Computed values

Formula, Space group, System, Method, Electronic DOS in a window of about ±0.2 eV centered on the Fermi energy [states/eV per atom]
HfPbSe3Te, P3m1, +2.4% biaxial strain in the (0001) plane, SCAN+rVV10, 0.201
Ga₃In₂N₄Sb, "Imm2, No. 44", -, r2SCAN, 0.109